| Compound | Space group | Case | Method | Remark | κph,b (300 K, MLIP + BTE) [W m-1 K-1] | Lattice thermal conductivity along the c axis at 300 K (BTE, MLIP) [W m-1 K-1] |
|---|---|---|---|---|---|---|
| Ti₂Ni | #227 | temperature: 300 | Boltzmann equation in PET-OMat, on a structure that the potential relaxed and DFT didn't | without scattering by electrons or spins; metallic, and in good metals electrons carry most of the heat; the lattice part leaves out scattering by electrons, so may be too high | 2.01 | 2.01 |